Computed values

## wurtzite AlN [P63mc], calcium substituting for aluminum paired with titanium substituting for aluminum, charge -1, spin 1/2, about Cs symmetry, nucleus: Ca with 5 N at 2.18 to 2.93 Å, part of the defect, 3.11 Å from the atom with the most spin
HSE06 results
remark: the isotropic part lacks core polarization
isotropic hyperfine coupling constant a_iso of ⁴³Ca: 0.17 MHz
anisotropic ⁴³Ca hyperfine constant b (A∥ = a + 2b): -0.20 MHz

## m-HfO2, calcium substituting for hafnium paired with tungsten substituting for hafnium, charge -2, spin 1, about C1 symmetry, nucleus: Ca with 7 O at 2.20 to 2.42 Å, part of the defect, 3.29 Å from the atom with the most spin
HSE06 results
remark: the isotropic part lacks core polarization
isotropic hyperfine coupling constant a_iso of ⁴³Ca: -0.76 MHz
anisotropic ⁴³Ca hyperfine constant b (A∥ = a + 2b): -0.16 MHz

## α-Al2O3 [R-3c], calcium substituting for aluminum paired with an interstitial hydrogen atom, charge -1, spin 1/2, about C1 symmetry, nucleus: Ca with 6 O at 2.07 to 2.29 Å, part of the defect, 2.71 Å from the atom with the most spin
PBEsol on HSE06 geometries results
remark: this charge is never the stable one; the isotropic part lacks core polarization
isotropic hyperfine coupling constant a_iso of ⁴³Ca: 1.12 MHz
anisotropic ⁴³Ca hyperfine constant b (A∥ = a + 2b): -0.13 MHz

## β-Ga2O3, calcium substituting for gallium paired with an oxygen monovacancy, charge +3, spin 1, on the Ga site with 4 O at a mean 1.84 Å and the O site with 3 Ga at a mean 1.91 Å, about C1 symmetry, nucleus: Ca with 5 O at 2.09 to 2.50 Å, part of the defect, 2.37 Å from the atom with the most spin
PBEsol on HSE06 geometries results
remark: the isotropic part lacks core polarization
isotropic hyperfine coupling constant a_iso of ⁴³Ca: 2.16 MHz
anisotropic ⁴³Ca hyperfine constant b (A∥ = a + 2b): 0.08 MHz

## bixbyite Y2O3, calcium substituting for yttrium paired with fluorine substituting for oxygen, charge +1, spin 1/2, on the Y site with 6 O at a mean 2.28 Å, about C1 symmetry, nucleus: Ca with 5 O at 2.28 to 2.48 Å and 1 F at 2.43 Å, part of the defect, 2.48 Å from the atom with the most spin
DD-PBE0 on HSE06 geometries results
remark: the isotropic part lacks core polarization
isotropic hyperfine coupling constant a_iso of ⁴³Ca: 0.99 MHz
anisotropic ⁴³Ca hyperfine constant b (A∥ = a + 2b): -0.52 MHz

## wurtzite GaN [P63mc], calcium substituting for gallium paired with iron substituting for gallium, charge -1, spin 5/2, about Cs symmetry, nucleus: Ca with 4 N at 2.22 to 2.24 Å, part of the defect, 3.17 Å from the atom with the most spin
DD-PBE0 on HSE06 geometries results
remark: the isotropic part lacks core polarization
isotropic hyperfine coupling constant a_iso of ⁴³Ca: -0.65 MHz
anisotropic ⁴³Ca hyperfine constant b (A∥ = a + 2b): -0.18 MHz

## baddeleyite (ZrO2), calcium substituting for zirconium, charge -1, spin 1/2, about C1 symmetry, nucleus: Ca with 7 O at 2.21 to 2.42 Å, part of the defect, 2.28 Å from the atom with the most spin
r2SCAN on HSE06 geometries results
remark: this charge is never the stable one; the isotropic part lacks core polarization
isotropic hyperfine coupling constant a_iso of ⁴³Ca: 2.96 MHz
anisotropic ⁴³Ca hyperfine constant b (A∥ = a + 2b): -0.10 MHz